Ac2MnN4 [P21/m]
functional: r2SCAN
average volume per atom: 16.7 Å³/atom